Computed values

We ran LAK on r²SCAN geometries on an O atom (bonded to 1 Ga and 2 Zn; 3.55 Å from the defect) at an O vacancy (charge +2; the missing O was bonded to 1 In, 1 Ga and 1 Zn; nearest metals In at 2.1 Å, Zn at 2.2 Å, Ga at 2.4 Å, Zn at 2.9 Å and Zn at 3.0 Å) in non-crystalline InGaZnO4 (remark: such values missed their lab check; a learned potential made the glass) and found that its quadrupole coupling C_Q of ¹⁷O is 4.17 MHz.